* NpO2 (Fm-3m), (110) surface, 7.5 Å film: DFT (PBEsol) (remark: doubtful) electron work function 3.04 eV
* (110)-oriented tetragonal PdCu4Zn5 surface (P4/mmm), 8.3 Å thick layer: hybrid DFT (HSE06) (remark: doubtful: the cells may differ in a second way, such as a distortion that only some of them made, so their differences needn't come from the stated change) electron work function 4.61 eV
* (110)-oriented tetragonal Pt5Pd3 surface (P4/mmm), 7.8 Å thick layer: hybrid DFT (HSE06) electron work function 5.48 eV
* (110)-oriented orthorhombic MgHf3N surface (Cmcm), 12.5 Å thick layer: HSE12s electron work function 3.24 eV